Computed values

compound & system & functional & distance between the Cu and Cl atoms whose bond is broken in the reaction [Å] & Cu-Cl MBO (bond broken on reaction) & d(Cu–Si) for the bond formed by the reaction [Å] & Cu-Si Mayer bond order (bond formed by the reaction) & d(Si–Cl) for the bond formed by the reaction [Å] & Si-Cl Mayer bond order (bond formed by the reaction) \\
\hline
pre-reactive complex in the gas-phase insertion reaction of CuCl with SiF$_2$ to give Cu(SiClF$_2$) & singlet & ωB97X-D3(BJ) & 2.09 & 1.01 & 2.17 & 1.01 & 4.26 & 0.07 \\